IrNbTaV (F4̄3m) by DFT-r2SCAN → formation energy from the elements -0.40 eV/atom